According to r²SCAN, CuAu-I ordered InGaAs2 (P-4m2) has a cell volume per atom of 25.5 Å3/atom. At the GGA-PBE level, AsInPSb (Pmm2) ((010)-plane biaxial strain: +1.5%, cell clamped out of plane) (remark: doubtful: the k-mesh, or the interpolation on it, may be too coarse) shows a DOS within ~0.2 eV of EF of 0.260 states/eV per atom and an average electron speed at the Fermi level of 5.593 10⁵ m/s. At the GGA-PBEsol level, N2NbTi (P-6m2) shows a cell volume per atom of 9.9 Å3/atom. At the GGA-PBE level, Ge4SiSn (P3m1) shows a min. optical phonon freq. at Γ (imag. as negative) of 46.03 cm^-1.